Computed values

We ran DFT (r2SCAN) on ordered W0.8Mo0.2N (P-6m2, hexagonal) (-1% uniaxial deformation along [0001]) and found that its a-axis length is 2.867 Å, its length of lattice vector c is 14.32 Å, its mass density is 14.68 g/cm3, its average nearest-neighbor distance is 2.176 Å, its minimum first-shell distance around W is 2.148 Å and its longest W–neighbour distance in the first coordination sphere is 2.196 Å.

When SrMn4O8 (R-3m, rhombohedral) is calculated with PBE+U, the a-axis length is 5.988 Å and the length of lattice vector c is 18.08 Å.

When ordered Hf0.5Ti0.5O2 (P-42_1m, tetragonal) is calculated with DFT-PBE, the a-axis length is 4.755 Å, the length of lattice vector c is 6.201 Å, the mass density is 6.877 g/cm3, the average nearest-neighbor distance is 1.986 Å, the minimum first-shell distance around O is 1.950 Å and the longest O–neighbour distance in the first coordination sphere is 2.092 Å. When Hf0.5Ti0.5O2 (Pbcn) is measured, the density is 7.21 g/cm³.

We ran DFT-PBE on ScGaAs2 (P3m1) (at 4 GPa) and found that its a-axis length is 4.086 Å, its length of lattice vector c is 6.900 Å, its mass density is 4.402 g/cm3 and its average nearest-neighbor distance is 2.492 Å.

When ordered Ta3Ge0.5Si0.5 (Pm-3, cubic) is calculated with DFT (r2SCAN), the a-axis length is 5.127 Å, the mass density is 14.62 g/cm3, the average nearest-neighbor distance is 2.622 Å, the minimum first-shell distance around Ge is 2.871 Å and the longest Ge–neighbour distance in the first coordination sphere is 2.871 Å.

We ran DFT-PBEsol on ordered PdGe0.5Si0.5 (P2_1, monoclinic) (under biaxial strain of -0.8% in the (001) plane) and found that its a-axis length is 4.913 Å, its cell length b is 4.668 Å, its length of lattice vector c is 5.237 Å, its mass density is 8.718 g/cm3, its average nearest-neighbor distance is 2.472 Å and its minimum first-shell distance around Ge is 2.607 Å.

When HfSnSi2O8 (P2, monoclinic) (under biaxial strain of +2% in the (010) plane) is calculated with DFT-PBE, the a-axis length is 5.429 Å, the cell length b is 5.284 Å, the length of lattice vector c is 5.430 Å, the mass density is 5.784 g/cm3, the average nearest-neighbor distance is 1.845 Å and the minimum first-shell distance around Si is 1.795 Å.

We ran DFT (r2SCAN) on KScSn2O6 (Amm2) and found that its a-axis length is 8.048 Å, its cell length b is 5.641 Å, its length of lattice vector c is 5.852 Å, its mass density is 5.219 g/cm3 and its average nearest-neighbor distance is 2.094 Å.

When Ba2ZrTiO6 (P4/mmm) is calculated with DFT-PBE, the a-axis length is 4.147 Å, the length of lattice vector c is 8.223 Å, the mass density is 5.984 g/cm3 and the average nearest-neighbor distance is 2.196 Å.

We ran DFT-PBE on KHAs2O6 (P21/c) and found that its a-axis length is 6.227 Å, its cell length b is 9.824 Å, its length of lattice vector c is 9.356 Å, its mass density is 3.334 g/cm3, its average nearest-neighbor distance is 1.701 Å and its ∠(a, c) of the conventional cell is 95.46 deg.

When Hf2Zr3TiN6 (Cm, monoclinic) is calculated with DFT-PBEsol, the a-axis length is 10.53 Å, the cell length b is 3.168 Å, the length of lattice vector c is 8.978 Å, the mass density is 9.352 g/cm3, the average nearest-neighbor distance is 2.210 Å and the ∠(a, c) of the conventional cell is 115.3 deg.

When BaNi2PAs (P4mm, tetragonal) (ferromagnetic configuration) is calculated with DFT-PBE, the a-axis length is 3.954 Å, the length of lattice vector c is 6.200 Å, the mass density is 6.177 g/cm3 and the average nearest-neighbor distance is 2.518 Å.

We ran DFT-PBEsol on In3GaAs3Bi (Amm2, orthorhombic) and found that its a-axis length is 4.314 Å, its cell length b is 8.706 Å, its length of lattice vector c is 12.38 Å, its mass density is 6.056 g/cm3 and its average nearest-neighbor distance is 2.626 Å.

We ran PBE+D3(BJ) on Nb2WMoSe8 (Imm2) (-1.5% biaxial strain in the (010) plane) and found that its a-axis length is 3.299 Å, its cell length b is 25.40 Å, its length of lattice vector c is 5.714 Å, its mass density is 7.611 g/cm3, its average nearest-neighbor distance is 2.552 Å and its minimum first-shell distance around Nb is 2.571 Å.

We ran rVV10 on GeBiSb3S7 (P3m1) (at 0.5 GPa) and found that its a-axis length is 3.973 Å, its length of lattice vector c is 21.51 Å, its mass density is 4.921 g/cm3, its average nearest-neighbor distance is 2.746 Å, its minimum first-shell distance around Sb is 2.701 Å and its longest Sb–neighbour distance in the first coordination sphere is 2.950 Å.

When Ga2AlN2As (P3m1, trigonal) (+1.2% uniaxial deformation along [11-20]) is calculated with DFT-PBEsol, the a-axis length is 3.357 Å, the length of lattice vector c is 8.693 Å, the mass density is 5.239 g/cm3, the average nearest-neighbor distance is 2.008 Å, the minimum first-shell distance around N is 1.902 Å and the longest N–neighbour distance in the first coordination sphere is 2.028 Å.

When MgZn (P63/mmc) (-2% biaxial strain in the (0001) plane) is calculated with DFT-PBEsol, the a-axis length is 5.120 Å, the length of lattice vector c is 9.039 Å, the mass density is 4.354 g/cm3, the average nearest-neighbor distance is 2.711 Å, the minimum first-shell distance around Mg is 2.719 Å and the longest Mg–neighbour distance in the first coordination sphere is 3.253 Å.

When Cd3Be3S5Se (P3m1, trigonal) (-1% uniaxial deformation along [0001]) is calculated with DFT (r2SCAN), the a-axis length is 3.817 Å, the length of lattice vector c is 19.07 Å, the mass density is 4.163 g/cm3, the average nearest-neighbor distance is 2.236 Å, the minimum first-shell distance around Be is 2.046 Å and the longest Be–neighbour distance in the first coordination sphere is 2.312 Å.

When L1₁-ordered PtCu is calculated with DFT-PBE, the a-axis length is 2.742 Å, the length of lattice vector c is 12.91 Å, the mass density is 15.33 g/cm3 and the average nearest-neighbor distance is 2.671 Å. Measurements on PtCu (R-3m) find a = 2.7, c = 12.9 Å (L1_1 (rhombohedral, ordered)). Measurements on PtCu (rhombohedral mineral, R-3m) find a density of 15.63 g/cm³ (calculated from X-ray cell).

When PrCo8P5 (Pmmn) is calculated with DFT-PBE, the a-axis length is 3.554 Å, the cell length b is 10.44 Å and the length of lattice vector c is 9.241 Å.

When SrFeSO2 (P4/mmm, tetragonal) is calculated with DFT (LDA), the a-axis length is 3.881 Å, the length of lattice vector c is 4.454 Å, the mass density is 5.138 g/cm3 and the average nearest-neighbor distance is 2.158 Å.

When TaNb3O8 (C2/m) is calculated with DFT-PBEsol, the a-axis length is 9.859 Å, the cell length b is 5.763 Å, the length of lattice vector c is 4.925 Å, the mass density is 6.975 g/cm3, the average nearest-neighbor distance is 2.011 Å and the ∠(a, c) of the conventional cell is 90.05 deg.

When ordered Si0.5Ge0.25Sn0.25 (R3m, rhombohedral) is calculated with DFT-PBEsol, the a-axis length is 4.063 Å, the length of lattice vector c is 20.10 Å, the mass density is 4.290 g/cm3, the average nearest-neighbor distance is 2.446 Å, the minimum first-shell distance around Sn is 2.560 Å and the longest Sn–neighbour distance in the first coordination sphere is 2.594 Å.

We ran PBE+D3(BJ) on WSSe (P-3m1, trigonal) (+0.75% uniaxial deformation along [11-20]) and found that its a-axis length is 3.219 Å, its length of lattice vector c is 12.46 Å, its mass density is 8.723 g/cm3, its average nearest-neighbor distance is 2.450 Å, its minimum first-shell distance around S is 2.411 Å and its longest S–neighbour distance in the first coordination sphere is 2.417 Å.